Calculated properties

When AlScCaSiO₆ [C2] (for T = 600 K) is calculated with r²SCAN, the median mean free path Λ of thermal energy carriers is 12 nm, the v_median of heat-carrying phonons is 3.9 km s⁻¹ and the τ_median of heat-conducting phonons is 2.5 ps.

When trirutile cobalt antimonate (for T = 300 K) is calculated with r2SCAN+U, the median mean free path Λ of thermal energy carriers is 87 nm, the v_median of heat-carrying phonons is 3.7 km s⁻¹ and the τ_median of heat-conducting phonons is 21 ps.